First-principles data

At the r2SCAN with HSE06 band edges level, Tb_Mg in MgBeSi2P4 (space group #82) (growth conditions most conducive to defect formation) shows a defect formation enthalpy with the Fermi energy at midgap of 1.92 eV.
According to r2SCAN with HSE06 band edges, B6P (space group R-3m) has a p-type doping limit above the VBM of -0.90 eV and an n-type doping limit below the CBM of 0.04 eV.
According to r2SCAN+rVV10, a small electron polaron in ZrS3 (space group #11) (remark: no self-trapped carrier was found) has a polaron binding energy of 0.00 eV.
According to HSE06 hybrid DFT, the N_O–V_In complex in InGaZnO4 (space group #10) (alloy in an ordered configuration) (remark: N_O–v_In(+2) may not be converged) has a magnetic moment (q = +2) of 0 μB.